Simulation summary

Task: estimate the r2SCAN result for ScV2B6 in P6/mmm.
Answer: basal-plane resistivity due to electron-phonon scattering at 300 K 11.19 micro-ohm cm, c-axis electron-phonon resistivity at 300 K 11.07 micro-ohm cm, EPC constant λ 0.240 and 300 K electron mean free path 11.20 nm

Task: estimate the r2SCAN result for HfCrAg in P4/nmm.
Answer: DOS within ~0.2 eV of EF 0.569 states/eV per atom

Task: estimate the PBEsol result for LuSi2TaO8 in I-4m2.
Answer: static dielectric constant κ 12.6

As measured, MoGe2 (phase not stated) has a band gap of 0 eV (metallic, no gap).
Task: estimate the HSEsol result for β-MoGe2 in I4/mmm.
Answer: calculated Eg 0.00 eV

Q: What does HSE06 give for Ba2AlTaO6 in Fm-3m?
A: The calculated direct gap Eg,dir is 5.232 eV.

Task: estimate the PBEsol result for NbRh in P4/mmm (sheared by +2.4% between the [100] and [001] axes) (remark: without LO-TO splitting).
Answer: maximum zone-center phonon frequency (no LO-TO splitting) 223 cm⁻¹

Task: estimate the PBEsol result for In2GaTe3 in P-3m1 ((0001) plane strained biaxially by +2%).
Answer: ρλ along the c-axis 15.81 10⁻¹⁶ Ω m² and average in-plane normal stress (+ tensile, − compressive) 0.898 GPa

Task: estimate the GW (G0W0@PBEsol) result for Li4AgCl5 in R3m (+2% uniaxial strain along [1-100]).
Answer: calculated direct gap Eg,dir 4.904 eV

Q: What does r2SCAN+D3(BJ) give for LiAgGa2S4 in I-42m (remark: doubtful: it includes the strain energy of another functional's geometry)?
A: The enthalpy of formation is -0.95 eV per atom.

Task: estimate the HSE06 result for ordered K0.5Li0.5CuBr2 in I222 (+0.5% uniaxial strain parallel to [010]).
Answer: average volume per atom 29.5 Å³ per atom

Task: estimate the HSE06 result for CuSiPS in R3m.
Answer: calculated direct gap Eg,dir 1.844 eV and reciprocal of the direction-averaged inverse hole effective mass 0.467 m₀

Q: What does PBEsol give for FrRuF6 in R-3?
A: The incompressibility is 8 GPa.

Task: estimate the PET-MAD-S 1.6 (machine-learned potential) result for Sr3BiBr3 in Pm-3m.
Answer: lowest ω_opt(Γ) (< 0 if imaginary) 39.68 cm⁻¹

Task: estimate the r2SCAN result for HgInPS in R3m.
Answer: reciprocal of the direction-averaged inverse hole effective mass 0.157 m₀

Task: estimate the optB86b-vdW result for SrRuGa in P4/nmm.
Answer: average volume per atom 23.3 Å³ per atom

Task: estimate the PBEsol result for BaY2O4 in Fd-3m (+2.25% biaxial strain in the (110) plane, other dimensions held).
Answer: E(ε) − E(0) 12.52 meV/atom and average in-plane normal stress (+ tensile, − compressive) 5.219 GPa